{"formula": "hydroxylated monoclinic HfO2(-111), with 2.3 terminal OH and 2.3 bridging OH per nm²", "case": "surface O atom (bonded to Hf, and to Si of the adsorbate; accepting an H bond from O; level with the adsorbate-free surface's top heavy atom) beside the adsorbed product of the step O-H* + SiMe2(NMe2)2 → O-SiMe2(NMe2)* + HNMe2, coverage 0.76 per nm²", "xc": "r²SCAN ΔSCF on r²SCAN+rVV10 geometries", "remark": "its lab check passed, but had no case like this; the product may have lower forms", "core-level O 1s binding energy (from the vacuum level of the adsorbate-free surface, calibrated to one measured line) [eV]": 535.47, "core-level O 1s binding-energy shift (relative to the substrate's own line) [eV]": 0.27, "initial-state part of the O 1s shift (relative to the substrate's own line) [eV]": -0.37, "final-state (screening) part of the O 1s shift (relative to the substrate's own line) [eV]": 0.64}
{"formula": "hydroxylated α-cristobalite SiO2(101) (single silanols, 4.9 OH/nm²)", "case": "surface O atom (bonded to H and Si, and to Hf of the adsorbate; level with the adsorbate-free surface's top heavy atom) beside the adsorbed product of the step O-Hf(NEtMe)3* + NH3 → O-Hf(NH2)(NEtMe)2* + HNEtMe (earlier: Hf(NEtMe)4 binds at O-H and loses NEtMe as HNEtMe), at a coverage of 0.61/nm²", "xc": "PBEsol ΔSCF on r²SCAN+rVV10 geometries", "remark": "its lab check passed, but had no case like this; the product may have lower forms", "core-level O 1s binding energy (from the vacuum level of the adsorbate-free surface, calibrated to one measured line) [eV]": 538.86, "core-level O 1s binding-energy shift (relative to the substrate's own line) [eV]": 0.91}